First-principles data

r2SCAN+U gives monoclinic Na2Ni3(PO4)2(OH)2 [C2/m] a ΔHf of -1.9 eV per atom.

r2SCAN predicts that tetragonal lanthanum copper oxyselenide (LaCuOSe) [P4/nmm] has a relative change in cell parameter a (%) for a relative volume change of 1% of 0.23 and a percent c-axis strain at 1% volumetric strain of 0.53.

r2SCAN predicts that cubic Mg6GeO8 [Fm-3m] (at T = 300 K) has a cubic anharmonic force as a percentage of the harmonic force at classical thermal displacements of 13, a 100 × τ_4ph⁻¹/τ_total⁻¹ for heat-carrying modes of 3 and a coherence contribution to lattice thermal conductivity in percent of 4.

r2SCAN gives cubic perovskite potassium magnesium hydride (at T = 600 K) a phonon thermal conductivity (κph) of 5.4 W/(m K), an isotopically pure lattice thermal conductivity of 5.6 W/(m K), a lattice contribution to the thermal conductivity with 100 nm grains of 4.3 W/(m K), a lattice component of thermal diffusivity of 2.0 mm²/s, a volumetric specific heat at constant volume of 2.65 MJ/(m³ K) and a heat-capacity-weighted relative anharmonic linewidth (% of phonon frequency) of 8.0.